| Formula | Symmetry | System | Theory | Electronic density of states near the Fermi level (within about 0.2 eV) [states/eV per atom] |
|---|---|---|---|---|
| (11-20) TiTa3C3 surface | No. 160 | 7.7 Å slab | DFT (PBE) | 0.579 |
| (010) PtPdSi2 surface | No. 26 | 12.0 Å slab | r2SCAN meta-GGA | 0.458 |
| PtSn4 | Ccce | (110) surface, 5.6 Å film | DFT (PBE) | 0.400 |
| NiAl | - | thin film exposing the (110) face, approximately 8 Å thick, with Ti on the outermost Al sites | revPBE | 0.588 |